Formula; Space group; System; Method; Remark; Result
amorphous oxide with a metal composition of In:Ga:Zn = 2:3:1; -; "In atom (neighbours O at 2.09, 2.11, 2.13, 2.19 and 2.19 Å; nearest metal Zn at 3.38 Å; 2.41 Å from the defect) at an O vacancy (charge +2; the missing O was bonded to 4 In; nearest metals In at 2.2 Å, In at 2.4 Å, In at 2.6 Å, Ga at 2.7 Å and In at 2.8 Å)"; r²SCAN ΔSCF; "not checked against measurements; a learned potential made the glass; without the cell's charged background, about 0.2 eV higher per unit of positive charge"; E_B(In 3d) − ⟨E_B(In 3d, defect-free film)⟩ 0.47 eV
a-SiO2 with 4.1 F atoms/nm²; -; "etch step (*O)SiF3 + CHF3(g) → *OCHF2 + SiF4(g) (CHF3 breaking the last Si-O back bond; once the site has reacted with 2 HF), Si site with initial Si-F bond lengths of 1.56, 1.57 and 1.57 Å and Si-O of 1.60 Å, cleavage of the 1.60 Å bond, 1.45 nm² surface cell"; rev-vdW-DF2//r²SCAN+rVV10; "r2SCAN+rVV10 missed its lab check on barriers; a lower path may exist; one patch of a glass that a learned potential made; one site of one small amorphous model; the surface is metastable, as it has a lower form"; "forward barrier from the adsorbed state 2.95 eV; E_TS (relative to separated reactants) 2.68 eV; E_a,rev (from adsorbed products) 2.92 eV; maximum energy increase from any state to any later state along the reaction path, counting desorption 2.95 eV"
bare wurtzite ZnO(10-10); -; "F atom (bonded to Mo; F-Mo 1.83 Å; one of 2 alike) of intact adsorbed MoF6, coverage 0.75 per nm²"; PBEsol ΔSCF on r²SCAN+rVV10 geometries; "its lab check passed, but had no case like this; at best metastable, as a reacted form is lower; a bond of the surface opens; less sure, as electrons probably drifted into a level that the hole pulls down"; F 1s BE (vs. E_vac of the adsorbate-free surface, one-point calibration to experiment) 690.07 eV
wet-chemical Si-H bond oxidation by aqueous H2O2 in a Si(SiH3)3-H cluster representing silicon; -; 1 M etchant, +4 explicit H2O, multi-step oxidation; ωB97M-V/C-PCM//B3LYP-D4; this method missed its lab check; "ΔG‡ at 25 °C (maximum rise in G from the reactants or any prior minimum) 148.5 kJ/mol; log10 of the reaction rate per bond in 1/s from the Eyring equation at 25 °C with 1 M etchant -13.2"
elementary step BH3* → BH2* + H* on (CH3)3CN-covered Mo(321) with 3.0 preadsorbed (CH3)3CN per nm²; -; slab area 1.67 × 10⁻¹⁴ cm² per cell; RPBE//rev-vdW-DF2; "the layer has a lower arrangement that the search missed; counts from the reactant's rearranged layer; the search may have missed a lower arrangement of the layer; the clean surface's cell may differ in width"; transition-state energy relative to that on the clean surface, both referenced to the gas phase -0.08 eV
the reaction Ru(CH3)Cp(CO)2* → Ru(CH3)Cp(CO)* + CO* on Ru(0001) precovered with 1.9 (Cp) per nm²; -; 1.59 nm² cell; optB88-vdW//rev-vdW-DF2; the same calculation in rev-vdW-DF2 missed its lab check on clean surfaces' barriers; "activation barrier relative to the adsorbed reactant 0.18 eV; transition-state energy referenced to the vapour-phase reactant -2.56 eV"
sphalerite-type AlN with In and La occupying 4.17% and 4.17% of the cation sublattice, respectively; -; σ = 0, single SQS configuration, Al44In2La2N48; HSE06 on r²SCAN+rVV10 geometries; this method missed its lab check; theoretical band gap (counting any defect levels) 4.00 eV
wurtzite Al0.67Sc0.33N alloyed with Hf at 4.17% of the metal sites and C at 4.17% of the non-metal sites; -; zero external stress, single Al30Sc16Hf2C2N46 SQS cell, lowest-lying free (unconstrained) switching path found, 48-f.u. cell; HSE06 on r²SCAN+rVV10 geometries; not checked against measurements; switching barrier E_b 56.7 meV per formula unit
surface reaction Ta(N(CH3)2)4(NH3)* → Ta(N(CH3)2)3(NH3)* + N(CH3)2* on ε-TaN(10-11) with N termination; -; -; rev-vdW-DF2; this method puts whole depositions too far uphill; reaction energy with each species adsorbed separately -2.26 eV
Ti2CN; I41/amd, tetragonal; zinc diffusing by the vacancy mechanism, ordered alloy, substitutional on the Ti site, paired with a Ti vacancy; DFT (r2SCAN); -; "net atomic charge of Zn from Bader analysis, lowest-energy state 1.10 e; Zn magnetic moment in the lowest-energy configuration 0 μ_B; ground-state relaxation volume -0.4 Å^3; minimum Zn-C distance in the ground state 2.14 Å; minimum Zn-N distance in the ground state 2.22 Å"
adsorbed CH3C on Al/Ru-terminated RuAl(110); -; -; rev-vdW-DF2; -; "shortest interfacial C–Ru bond, adsorbate C to surface Ru 1.94 Å; shortest interfacial C–Al bond, adsorbate C to surface Al 2.49 Å; d_C–C of the adsorbed species 1.50 Å; carbon–hydrogen bond length in the adsorbate 1.10 Å"
aminated monoclinic HfO2(001), with 3.8 bridging NH2 and 3.8 bridging OH per nm², then modified (added HCl: 1.9 per nm²); -; recoil ejection of HfCl from the surface, 25.11 eV recoil along the outward surface normal applied to HfCl as a unit, bridging ligands included, 6 Hf-O and 1 Cl-Hf surface bonds, Hf 3.18 Å beneath the topmost atom, 1.06 nm² supercell, T = 0 K, single MD trajectory, fragment taken as the kicked atoms with any ligands carried along, less any that detached; r²SCAN molecular dynamics; may be off, as the trajectory didn't conserve energy well; "vertical rise of the escaping fragment at 11.8 fs 0.55 Å; vertical rise of the escaping fragment at 22.3 fs 1.01 Å; vertical rise of the escaping fragment at 35.8 fs 1.54 Å; vertical rise of the escaping fragment at 49.3 fs 2.03 Å; vertical rise of the escaping fragment at 64.3 fs 2.50 Å; vertical rise of the escaping fragment at 82.3 fs 3.00 Å"
single Br atom inserted into amorphous Ti37Al27C36; -; in one cell, at the most stable site, with nearby atoms Al 2.54, Ti 2.54, Ti 2.72, Ti 2.75, Al 2.79, Ti 2.93, Ti 3.18 Å away, without zero-point energy; PBEsol on rescaled r²SCAN geometries; "not checked against measurements; a most stable site has a host atom moved to another place, and a lower one may have been missed; a learned potential made the glass"; energy of solution per solute atom at the most favorable site with respect to gas-phase Br2 -0.64 eV
bare Co(0001); -; "surface Co atom (bonded to 9 Co, and to N and C of the adsorbate; 0.2 Å above the adsorbate-free surface's top heavy atom) beside the adsorbed product of the step NMe2* → MeN=CH2* + H* (earlier: NMe2 is adsorbed alone), coverage 1.19 per nm²"; PBEsol ΔSCF on r²SCAN+rVV10 geometries; "its lab check passed, but had no case like this; the product may have lower forms; about the mean of a spin-split line"; Co 2p3/2 chemical shift referenced to the substrate's own Co 2p3/2 line 0.04 eV
nickel monosilicide; Pnma, orthorhombic; bound C–vacancy pair, with the vacancy on the Ni site,, C coordination: 4 Si + 1 Ni; DFT (r2SCAN); -; "minimum C-Si distance 1.89 Å; minimum C-Ni distance 2.00 Å; off-centre distance of carbon from the closest ideal nickel site (vacated) 0.91 Å"
three-step thermal ALD of Mo5Si3 with MoO2Cl2, SiH4 and H2 pulses, in that order, on Si-terminated Mo5Si3(110); -; doses: 10 Pa for 2 s then 100 Pa for 10 s then 100 Pa for 10 s, with 5 s purges; a mean-field microkinetic model on rev-vdW-DF2 (worse than guessing on published processes); "this model missed its lab check; some by-products' volatility is assumed; saturation is unsure, as dense layers rebuild the surface; no growth of Mo5Si3, with solid SiO2 favoured; that may be false, as this functional puts deposition too far uphill"; "net Mo gain per ALD cycle at a substrate temperature of 400 °C 0.00 atoms/nm²; net Si gain per ALD cycle at a substrate temperature of 400 °C 0.00 atoms/nm²"
CH3CH(CH3)OH(ads) → CH3CH(CH2)OH(ads) + H(ads) on Me-amd-precovered (2.5 nm⁻²) Ir(111); -; 1.61 nm² cell, Me-amd: N,N'-dimethylacetamidinate; harmonic transition-state theory on optB88-vdW//rev-vdW-DF2; "the same calculation in rev-vdW-DF2 missed its lab check on clean surfaces' barriers; any barrier to entering the layer is left out; may be too fast, as any rise to the separated fragments isn't counted"; log₁₀ of the reaction probability per gas-surface collision at 300 °C, without blocking by the layer -5.5
one antimony atom incorporated substitutionally on the titanium sublattice 1.3 Å beneath the C49-TiSi2(021) surface terminated by silicon; -; a < c < b, off-site Sb after relaxation; rev-vdW-DF2; "this method missed its lab check on pure metals; the real surface would probably be partly covered by its own adatoms"; E_form(Sb_Ti) with respect to SbH3(g) − 3/2 H2(g) and solid Ti 0.80 eV
baddeleyite (zirconium(IV) oxide); -; yttrium-on-zirconium substitution (Y_Zr), spin magnetic moments of 1 and 0 μB in charge states 0 and -1, respectively; DD-r²SCAN; "the same atoms are lower as another defect; such values missed their lab check"; vertical photoluminescence energy for electron capture at charge 0 3.72 eV
gas-phase dissociation GaMe2(iPr-amd) → GaMe2 + iPr-amd; -; iPr-amd: N,N'-diisopropylacetamidinato; r²SCAN-D4//ωB97X-D3(BJ); not checked against measurements; bond dissociation energy at 0 K 4.08 eV
amorphous GaZnO_x (Ga/Zn = 1/1); -; "O atom (bonded to 1 Ga and 3 Zn; 2.99 Å from the defect) at interstitial H (charge -1; as H on metal; nearest metals Zn at 1.6 Å, Zn at 1.8 Å, Ga at 2.9 Å, Zn at 3.2 Å and Zn at 3.3 Å)"; HSE06 on r²SCAN geometries; "such values missed their lab check; a learned potential made the glass; usually not the lowest form at this charge"; NQCC C_Q for ¹⁷O 1.72 MHz
elemental silicon; -; substitutional gold atom neighboring interstitial sodium (Au_Si–Na_i), lowest-energy configuration for each charge state; hybrid DFT (HSE06); "the spin is unsure; a charge isn't stable at this strain"; E_v-referenced 0/-1 charge-state transition energy at +2% biaxial strain in the (001) plane, most favourable orientation 0.807 eV
Na on Nb's site in amorphous Ni60Nb40; -; mean over sites; DFT (r2SCAN); "not checked against measurements; a learned potential made the glass; only 2 sites gave a value"; formation energy of the substitutional atom, bulk Na and Nb references 2.21 eV
Si2ON2; Cmc21; Mo on Si's site; DFT (r2SCAN); -; Bader charge on Mo for defect charge state q = -4 1.17 e
β-ZrF4(100) slab; -; reaction Zr* + 4 F* + Hacnac(g) → Zr vacancy + ZrF3(acnac)(g) + HF(g) (acnac = 4-iminopent-2-en-2-olate) at a top Zr atom (originally bonded to 6 F), periodic surface cell, 1.54 nm² in area; ωB97M-V//r²SCAN+rVV10; r2SCAN+rVV10 missed its lab check on which materials etch; overall reaction energy, normalised to the number of atoms removed 3.29 eV
the gas-phase protolysis MoO2BrI + HI → MoO2I2 + HBr; -; -; PBE0-D3(BJ)//ωB97X-D3(BJ); the same calculation in ωB97M-V missed its lab check on transition metals' reaction enthalpies; molar reaction enthalpy Δ_rH at T = 298 K 2.1 kJ/mol
Si vacancy near the interface of a SiO2 layer on 4H-SiC(11-20); -; 0.7 Å into the 4H-SiC from interface 1, at a site bonded to 3 C + 1 O, Fermi level at the VBM of 4H-SiC, against Si; HISS; "one site in one model; not checked against measurements"; "formation energy of the -2 charge state 12.76 eV; formation energy of the -3 charge state 16.28 eV"
capacitor at V = 0 (film: wurtzite ZnO (0001), both electrodes: TiN (111) with Ti termination); -; 8 cation planes thick, rock-salt TiN strained to fit the film, single domain, at the interface that the polarization points away from; r²SCAN+rVV10; "not checked against measurements; an interface reacted; the film reconstructed here"; "interfacial separation (outermost film cations to first electrode plane) 2.48 Å; out-of-plane buckling of the electrode's atomic layer adjacent to the film 0.07 Å; electrode Bader charge (half nearest the interface) 9.63 e/nm²; average atoms-in-molecules (AIM) charge q(O) of the film's outermost oxygen -1.32 e; furthest extent of the film's oxygen beyond its last cation layer towards the electrode 1.15 Å"
amorphous GaZnO_x (Ga/Zn = 5/1); -; O atom (bonded to 3 Ga at 1.80 to 2.07 Å), pristine, quenched model 5; r²SCAN with semicore states; "such values missed their lab check; a learned potential made the glass"; NQCC C_Q for ¹⁷O 4.83 MHz
reaction Rh(CH2CHCHCH2)(Cp)* → Rh(CH2CHCCH2)(Cp)* + H* on Rh(111) precovered with 12.7 H per nm²; -; slab area 1.57 × 10⁻¹⁴ cm² per cell; RPBE//rev-vdW-DF2; "an adsorbate's ring lies on the surface, and has nearly left its metal; an adsorbed state may be short-lived; the barrier may be too high, as the path starts above the reactants' lowest state; the reactant is unbound in this method, so this means little"; activation barrier relative to the adsorbed reactant 1.69 eV
calcium difluoride; Fm-3m, cubic; gold-on-calcium substitution (Au_Ca); hybrid DFT (HSE06); a further charge may be stable; lowest stable charge state -3 e
amorphous oxide with a metal composition of In:Ga:Zn = 1:2:1; -; O atom (bonded to 2 In, 1 Ga and 1 Zn at 2.07 to 2.20 Å), pristine, quenched model 8; LAK on r²SCAN geometries; "such values missed their lab check; a learned potential made the glass"; NQCC C_Q for ¹⁷O 2.09 MHz